ZrPt2S3Se3 (P3m1) by SCAN+rVV10 → average volume per atom 21 Å3/atom